| Formula | Space group | Functional | ε″ (interband, 0.5 eV) | ε″ (interband, 0.75 eV) | ε″ (interband, 1 eV) | ε″ (interband, 1.25 eV) | ε″ (interband, 1.5 eV) | ε″ (interband, 2 eV) |
|---|---|---|---|---|---|---|---|---|
| O8 Pu3 Y1 | #166 | r2SCAN+U | 0.15 | 2.1 | 3.7 | 3.0 | 2.4 | 1.7 |
| LaY2Zn4Si4 | Immm | r²SCAN | 18 | 18 | 24 | 30 | 28 | 18 |
| Ge2 K1 Na3 Zn2 | #6 | r²SCAN | 1.2 | 2.2 | 3.2 | 2.4 | 5.1 | 17 |
| Al5 Au7 | #12 | r²SCAN | 79 | 64 | 57 | 39 | 36 | 26 |